Nb5Fe4Si4 (I4/m, no. 87), neutral Nb antisite on the Si site, 26-atom supercell, referenced to the pure elements; mBEEF (remark: doubtful: it includes the strain energy of another functional's geometry); formation energy 3.96 eV
TaVAl (Imma, no. 74), neutral Ta antisite on the vanadium site, 36-atom supercell, referenced to the pure elements; HSE06 (remark: doubtful: it includes the strain energy of another functional's geometry); formation energy 0.47 eV
NbTi3O8 (Pmm2, no. 25), neutral Ti interstitial, 24-atom supercell, referenced to the pure elements; r2SCAN+SOC (remark: doubtful: it includes the strain energy of another functional's geometry); formation energy 1.61 eV
YIrGe (Pnma), neutral Ge vacancy, 24-atom cell, from the pure elements; HSE06 (remark: doubtful: it includes the strain energy of another functional's geometry); formation energy 3.19 eV
WPt5 (Cmmm, no. 65), neutral W-site vacancy, Pt-rich case, periodic cell with 36 atoms; PET-OMat-S (machine-learned potential); formation energy -0.13 eV
ScIn2Ga2N5 (R3m, no. 160), neutral F in an interstitial position, 30-atom supercell, referenced to the pure elements; PBEsol; formation energy -0.26 eV
Cu6InSi (Pmm2, no. 25), neutral Cu-site vacancy (site 3 of 4), 32-atom supercell, referenced to the pure elements; PET-OMat-S (machine-learned potential); formation energy 0.57 eV
SrPd2Ga (R-3m, no. 166), neutral Sr-site vacancy (16-fold site), 48-atom supercell, referenced to the pure elements; HSE06 (remark: doubtful: it includes the strain energy of another functional's geometry); formation energy 1.44 eV